According to PBEsol, the neutral point defect v(Ca) in Ca2AsI (R-3m) (28-atom cell, chemical potentials of the pure elements) has a formation energy of 4.51 eV.
At the r2SCAN level, the neutral point defect v(Al) in CaCu2AlS4 (I-42m) (32-atom cell, chemical potentials of the pure elements) shows a formation energy of 5.31 eV.
At the r2SCAN level, a neutral Zr-on-Ti antisite in ZrTi3C2 (P-3m1) (36-atom cell, from the pure elements) shows a formation energy of 0.22 eV.
At the r2SCAN level, a neutral Mo-on-Nb antisite in Ta2NbMo3 (P4/mmm) (24-atom cell, from the pure elements) shows a formation energy of 0.03 eV.
According to PET-OMat-S (machine-learned potential), the neutral point defect Ga(Ir) (8-fold site) in La3Ir3Ga2 (P21/m) (32-atom cell, chemical potentials of the pure elements) has a formation energy of 0.54 eV.
At the r2SCAN+D3(BJ)-ATM level, the neutral point defect v(Al) in a sheet of GaAlSe3 (60-atom cell, chemical potentials of the pure elements) (remark: doubtful: it includes the strain energy of another functional's geometry) shows a formation energy of 5.21 eV.
At the PBEsol level, the neutral point defect v(Mo) in ordered TaW0.5Mo0.5N2 (P2/m) (32-atom cell, chemical potentials of the pure elements) shows a formation energy of 0.86 eV.
At the r2SCAN+D4 level, the neutral point defect v(Th) in BaThP2O8 (C2/c) (48-atom cell, chemical potentials of the pure elements) shows a formation energy of 20.12 eV.
At the PET-MAD-S 1.6 (machine-learned potential) level, the neutral point defect v(Ca) in CaMg6Y2 (P-31m) (54-atom cell, chemical potentials of the pure elements) shows a formation energy of 1.25 eV.
According to GAM, the neutral point defect v(Ag) (9-fold site) in Mg6YAg4 (P-6m2) (33-atom cell, chemical potentials of the pure elements) has a formation energy of 0.29 eV.
At the LDA level, the neutral point defect O(i) in lacunar spinel Nb4GaS8 (26-atom cell, chemical potentials of the pure elements) (remark: doubtful: it includes the strain energy of another functional's geometry) shows a formation energy of -0.95 eV.
At the r2SCAN level, a neutral Zn-on-Ti antisite (site 1 of 2) in Ti2Ir2Co2ZnAl (P-4m2) (32-atom cell, from the pure elements) shows a formation energy of 1.96 eV.